Computed values

gas-phase transition state leading from Ir(CH2CHCH2)(CO)3 and N2H4 to the oxidative-addition product Ir(CH2CHCH2)(NH2)2(CO)3, along the singlet reaction coordinate by ωB97X-D3(BJ) → interatomic distance of the N–N bond undergoing cleavage 2.03 Å, Mayer bond order for the nitrogen–nitrogen bond being cleaved 0.51, transition-state Ir-N separation for the shorter forming bond 2.00 Å, transition-state Mayer bond order of the shorter forming Ir-N bond 0.77, longer incipient Ir-N bond distance 2.43 Å, B_Mayer(Ir–N) for the longer forming bond 0.53
the reactant complex of the gas-phase oxidative addition Pt(CH3)2(CO) + N2H4 → Pt(CH3)2(NH2)2(CO), singlet by ωB97X-D3(BJ) → N···N separation for the bond broken by the reaction 1.43 Å, Mayer bond order of the N-N bond cleaved in the reaction 1.05, internuclear distance R(Pt–N) for the shorter bond formed on going from reactants to products 2.19 Å, Mayer BO of the shorter Pt-N bond created by the reaction 0.39, bond distance d_Pt–N of the longer bond created by the reaction 3.07 Å, MBO of the longer Pt–N bond formed by the reaction 0.00